First-principles data

Formula	System	Functional	Remark	Outward E_kin of Si(NH2) after escape (estimate for 25.7 eV recoil) [eV]	Outward E_kin of Si(NH2) after escape (estimate for 27.97 eV recoil) [eV]
rearranged form of α-cristobalite SiO2(101) with NH2	recoil ejection of Si(NH2) from the surface, outward momentum normal to the surface imparted to the entire Si(NH2) moiety, attached via 3 Si–O bonds with its Si lying 2.35 Å beneath the topmost atom, 1.63 nm² simulation cell, 0 K	r2SCAN molecular dynamics	not checked against measurements	3.23	7.03